Computed values

- orthorhombic BaSrTi₂O₆ (barium strontium titanium oxide) (Amm2), [001] axis strained uniaxially by -1.5%: GGA-PBEsol d_max from O to its first coordination shell 2.031 Å, average strain perpendicular to the loading direction 0.270 %
- LiLa2TaO6 (P21/c), -1% biaxial strain in the (001) plane: GGA-PBEsol d_max from O to its first coordination shell 2.461 Å, ε_⊥ (normal to the (001) plane) 0.964 %
- triclinic V₂O₅ (vanadium oxide) (P1̄): PBE+D3(BJ) d_max from O to its first coordination shell 2.010 Å
- orthorhombic NbMoO₅ (niobium molybdenum oxide) (Amm2), biaxially strained by +1% in the (010) plane: GGA-PBEsol d_max from O to its first coordination shell 2.080 Å, ε_⊥ (normal to the (010) plane) -0.620 %
- monoclinic SnGeSi₂O₈ (C2), [100] axis strained uniaxially by +2%: GGA-PBE d_max from O to its first coordination shell 1.771 Å, average strain perpendicular to the loading direction -0.350 %
- monoclinic CdSnO₂ (cadmium tin oxide) (P2₁/m), at a pressure of 2 GPa: r²SCAN d_max from O to its first coordination shell 2.411 Å, relative volume variation -3.218 %
- orthorhombic SnSiO₄ (Cmmm), [001] axis strained uniaxially by -1%: GGA-PBE d_max from O to its first coordination shell 2.298 Å, average strain perpendicular to the loading direction 0.316 %
- monoclinic SnSi₂O₆ (C2), biaxially strained by -1.6% in the (001) plane: GGA-PBE d_max from O to its first coordination shell 1.652 Å, ε_⊥ (normal to the (001) plane) 0.717 %
- LiGeTaO5 (C2/c), +2.4% uniaxial strain along [010]: GGA-PBEsol d_max from O to its first coordination shell 2.009 Å, average strain perpendicular to the loading direction -0.438 %
- orthorhombic Cu₂NiO₄ (copper nickel oxide) (Imma): GGA-PBE d_max from O to its first coordination shell 1.985 Å
- orthorhombic W₃MoO₁₂ (tungsten molybdenum oxide) (Pmm2): GGA-PBEsol d_max from O to its first coordination shell 1.896 Å
- monoclinic In₂GeSiO₇ (Cm), biaxially strained by +2.4% in the (010) plane: GGA-PBE d_max from O to its first coordination shell 1.777 Å, ε_⊥ (normal to the (010) plane) -2.606 %
- orthorhombic WMoO₆ (tungsten molybdenum oxide) (Cmmm), at a pressure of 10 GPa: r²SCAN d_max from O to its first coordination shell 1.884 Å, relative volume variation -4.914 %